Simulation summary

Crystal	Space group	Theory	Remark	Result
Ag<sub>2</sub>Na<sub>4</sub>BrCl<sub>5</sub>	Cmmm	GGA-PBEsol	-	average electronic part of the relative permittivity 3.559; direction-averaged n(0) 1.886
Li<sub>2</sub>RbCsTe<sub>2</sub>	P4mm	r²SCAN	-	average electronic part of the relative permittivity 4.164; direction-averaged n(0) 2.041; birefringence Δn (n<sub>e</sub> − n<sub>o</sub>) -0.081
SnCO<sub>2</sub>Cl	C2/m	DFT-LDA	-	average electronic part of the relative permittivity 3.973; direction-averaged n(0) 1.993
CdCa<sub>4</sub>Te<sub>5</sub>	I4/mmm	r²SCAN	doubtful	average electronic part of the relative permittivity 7.304; direction-averaged n(0) 2.703